Calculations on monoclinic double perovskite FeMnLa2O6 with r²SCAN+U yield an atomic volume of 12.3 A^3/atom.